[r²SCAN+rVV10] clean ruthenium (0001) surface, reaction HfCl4 → HfCl3* + Cl* at a full inhibitor layer of octylphosphonic acid (bound by OctPO3H2 → PC8H18O3* + ½ H2; 5.7 per nm²), simulation cell cross-section 1.57 nm² (remark: not checked against measurements; from a constrained structure, not a true saddle; includes a rearrangement of the surface): energy of the transition state with respect to the separated reactants = 3.01 eV, transition-state energy relative to the adsorbed state = 3.42 eV, change in transition-state energy on inhibition, inhibited minus uninhibited, most favourable site on each surface = 5.82 eV